- monoclinic CdPbI4 (C2/m): PET-OMat-S+D3(BJ) (machine-learned potential) softest optical mode frequency at q = 0 (negative if unstable) 31.91 1/cm